Compound & Space group & Theory & Remark & Magnetic moment [μB per atom] & measured \\
\hline
metaboric acid & Pna2$_{1}$ & r²SCAN+rVV10 & - & 0.00 & - \\
CaBiS$_{2}$I & C2/m & rev-vdW-DF2 & - & 0.00 & - \\
rutile iron(II) fluoride & P4$_{2}$/mnm & r²SCAN+U & - & 0.00 & FeF2 (amorphous): saturation moment per atom = 1.3 μB (film, approximate; saturated at high field, below 21 K, magnetization) \\
Rb$_{2}$ZrOCl$_{4}$ & P4/mmm & r²SCAN+rVV10 & - & 0.00 & - \\
actinium scandium selenide AcScSe$_{2}$ & R3m & r2SCAN & - & 0.00 & - \\
HfP & Fm-3m & r2SCAN & - & 0.00 & - \\
scandium indium bromide ScInBr$_{6}$ & R3 & r²SCAN+rVV10 & - & 0.00 & - \\
intermetallic PtPb$_{2}$ & I4/mcm & r2SCAN & - & 0.00 & - \\
Ti$_{2}$Cu$_{2}$SiP & P4mm & PBEsol & - & 0.00 & - \\
intermetallic SrMg$_{8}$Pt & P4/m & r2SCAN & - & 0.00 & - \\
sodium lithium nickel hydride NaLiNiH$_{5}$ & Pmmm & r2SCAN & - & 0.00 & - \\
titanium niobium carbide TiNb$_{2}$C & I4/mmm & PBE & - & 0.00 & - \\
beta-strontium cyanamide & R-3m & HSE06 & - & 0.00 & - \\
Cu3NbPdTe4 & P-43m & r2SCAN & - & 0.00 & - \\
Ca$_{2}$HoSbO$_{6}$ & Pc & r2SCAN & 4f moments left out & 0.00 & - \\
La2FePtO6 & C2/m & r2SCAN & - & 0.40 & - \\
PtGeO$_{4}$ & P2/m & r2SCAN & - & 0.00 & - \\
bismuth scandium selenide BiScSe$_{2}$ & R-3m & r²SCAN+rVV10 & - & 0.00 & - \\
lithium rhenium oxide Li$_{2}$ReO$_{3}$ & R-3c & r2SCAN & - & 0.00 & - \\
RbSbBrF$_{3}$ & P-1 & r2SCAN & - & 0.00 & - \\
thallium magnesium hafnium sulfide Tl$_{2}$MgHfS$_{4}$ & C2/c & r²SCAN+rVV10 & - & 0.00 & - \\
strontium platinum phosphide SrPt$_{3}$P & P4/nmm & r2SCAN & - & 0.00 & - \\
scandium technetium carbide ScTcC$_{2}$ & P6$_{3}$/mmc & r2SCAN & - & 0.00 & - \\
ordered Na$_{0.5}$Li$_{0.5}$NO$_{3}$ & P2$_{1}$/c & r2SCAN & - & 0.00 & - \\